First-principles data

formula, system, functional, remark, enthalpy relative to the separated reactants at 298 K [kJ/mol]
the reactant complex of the gas-phase protolysis AlH(CH3)2 + CH3C(O)OH → AlH(CH3C(O)O)(CH3) + CH4, singlet, r2SCAN-D4//ωB97X-D3(BJ), not checked against measurements, -100.0